[B2GP-PLYP-D3(BJ)//ωB97X-D3(BJ)] formation of the TiO⁺/Br⁻ ion pair in electron collisions with free TiOBr molecules (remark: not checked against measurements): thermochemical threshold at 0 K = 7.57 eV
[r²SCAN+rVV10] freestanding (011)-oriented monoclinic HfO2 (P21/c) thin film with a thickness of 8 cation layers, double-sided HF adsorption, 1 per side per 37 Å² cell (remark: the same calculation in HSE06 missed its lab check; sensitive to the arrangement of H; the k-mesh can miss a band edge): average bulk-referenced IP of the two surfaces = 7.62 eV
[HSE06 hybrid DFT] +2 charged peroxide defect (self-trapped holes) in amorphous indium gallium zinc oxide (In:Ga:Zn = 5:1:3), on atoms within a few Å of an O site at the top of the valence band, originally bonded to Zn at 1.90 Å, Zn at 1.94 Å, Zn at 1.95 Å, In at 2.64 Å, Fermi level at the conduction band minimum, against the perfect film (remark: a learned potential made the glass; not checked against measurements, and a related check on crystals missed; one site in one model): charged-state formation energy (q = +2) = 2.17 eV
[r²SCAN+rVV10] clean Ru(0001) surface, full inhibitor layer of HCOOH (bound by HCOOH → CHO2* + ½ H2), lateral cell area 1.57 nm², 7.6 molecules per square nanometre: maximum opening diameter after the weakest-bound molecule is lost = 2.2 Å, projected vdW area of the molecules per unit surface area, overlaps counted once = 0.96, maximum pinhole diameter = 1.5 Å, average layer height above the surface, taken at the molecules' uppermost atoms = 3.7 Å